formula & system & method & remark & log10 of the uptake rate on oxidised W over that on SiO2 (150 °C) & log10 of the uptake rate on oxidised W over that on SiO2 (250 °C) & log10 of the uptake rate on oxidised W over that on SiO2 (350 °C) \\
\hline
a-WO3 (4.1 OH/nm², model of W native oxide) vs. a-SiO2 (4.1 OH/nm²) & initial uptake of dicarbonyl(cyclopentadienyl)(ethyl)ruthenium with no inhibitor, gas-phase precursor at a pressure of 10 Pa & transition-state theory on optB88-vdW//r2SCAN+rVV10 (no better than guessing on published processes) & r2SCAN+rVV10 missed its lab check on sticking probabilities; first steps on ideal surfaces, not a film's selectivity; one patch of a glass that a learned potential made; the slab has a lower form; this approach missed its lab check on selectivity; uptake on SiO2 is rough; uptake on oxidised W may be too low & 0.5 & 0.5 & 0.4 \\